Calculated properties

HSE06 hybrid DFT predicts that the F_O defect in a-In-Ga-O (In/Ga = 1/5) (mean over 6 sites with 3 Ga around the replaced O) (remark: a learned potential made the glass; not checked against measurements) has a ΔE_rxn of O vacancy filling (½F2 reference, charge 0 → +1, EF = EC, negative when favored) of -4.12 eV and a ΔE_rxn of O vacancy filling (½F2 reference, charge +2 → +1, EF = EC, negative when favored) of -4.51 eV.

DD-PBE0 predicts that Cl_O in amorphous In-Ga-Zn-O (In:Ga:Zn = 1:1:2) (mean over sites) (remark: a learned potential made the glass; not checked against measurements; the sites that gave a value needn't be typical) has a ΔE_rxn of O vacancy filling (½Cl2 reference, charge 0 → +1, EF = EC, negative when favored) of -1.36 eV.

HSE06 hybrid DFT predicts that Cl on O's site in amorphous In-Ga oxide (In:Ga = 3:1) (at an O site originally bonded to Ga at 1.89 Å, Ga at 1.98 Å, In at 2.15 Å, In at 2.45 Å) (remark: a learned potential made the glass; not checked against measurements; one site in one model; includes a lasting rearrangement of the glass) has a ΔE_rxn of O vacancy filling (½Cl2 reference, charge 0 → +1, EF = EC, negative when favored) of -2.11 eV and a ΔE_rxn of O vacancy filling (½Cl2 reference, charge +2 → +1, EF = EC, negative when favored) of -0.47 eV.

DD-PBE0 gives Cl_O in amorphous In-Ga-Zn-O (In:Ga:Zn = 3:2:1) (mean over sites) (remark: a learned potential made the glass; not checked against measurements) a ΔE_rxn of O vacancy filling (½Cl2 reference, charge 0 → +1, EF = EC, negative when favored) of -1.73 eV and a ΔE_rxn of O vacancy filling (½Cl2 reference, charge +2 → +1, EF = EC, negative when favored) of -2.38 eV.

r2SCAN meta-GGA predicts that Cl_O in amorphous In-Ga-Zn-O (In:Ga:Zn = 1:3:2) (at an O site originally bonded to Ga at 1.82 Å, Zn at 1.99 Å, Zn at 2.00 Å, Zn at 2.02 Å) (remark: a learned potential made the glass; not checked against measurements; one site in one model) has a ΔE_rxn of O vacancy filling (½Cl2 reference, charge 0 → +1, EF = EC, negative when favored) of -1.88 eV and a ΔE_rxn of O vacancy filling (½Cl2 reference, charge +2 → +1, EF = EC, negative when favored) of -1.74 eV.

HISS gives chlorine substituting for oxygen in amorphous InGaZnO4 (at an O site originally bonded to Ga at 1.83 Å, Zn at 1.93 Å, Zn at 1.96 Å) (remark: a learned potential made the glass; not checked against measurements; one site in one model; includes a lasting rearrangement of the glass) a ΔE_rxn of O vacancy filling (½Cl2 reference, charge 0 → +1, EF = EC, negative when favored) of -3.08 eV and a ΔE_rxn of O vacancy filling (½Cl2 reference, charge +2 → +1, EF = EC, negative when favored) of -3.18 eV.

r2SCAN meta-GGA gives Cl on O's site in amorphous Ga-Zn oxide (Ga:Zn = 1:2) (at an O site originally bonded to Ga at 1.86 Å, Ga at 1.88 Å, Zn at 1.96 Å) (remark: a learned potential made the glass; not checked against measurements; one site in one model; includes a lasting rearrangement of the glass) a ΔE_rxn of O vacancy filling (½Cl2 reference, charge 0 → +1, EF = EC, negative when favored) of -2.26 eV and a ΔE_rxn of O vacancy filling (½Cl2 reference, charge +2 → +1, EF = EC, negative when favored) of -2.75 eV.

r2SCAN meta-GGA predicts that Cl_O in amorphous In-Ga-Zn-O (In:Ga:Zn = 2:3:1) (at an O site originally bonded to Ga at 1.88 Å, Ga at 2.02 Å, Zn at 2.12 Å, In at 2.22 Å) (remark: a learned potential made the glass; not checked against measurements; one site in one model; includes a lasting rearrangement of the glass) has a ΔE_rxn of O vacancy filling (½Cl2 reference, charge 0 → +1, EF = EC, negative when favored) of -2.31 eV and a ΔE_rxn of O vacancy filling (½Cl2 reference, charge +2 → +1, EF = EC, negative when favored) of -1.47 eV.

HSE06 hybrid DFT gives the N_O defect in a-Ga-Zn-O (Ga/Zn = 2/1) (mean over sites) (remark: a learned potential made the glass; not checked against measurements, and a related check on crystals missed) a ΔE_rxn of O vacancy filling (½N2 reference, charge 0 → -1, EF = EC, negative when favored) of -0.66 eV and a ΔE_rxn of O vacancy filling (½N2 reference, charge +2 → -1, EF = EC, negative when favored) of -1.64 eV.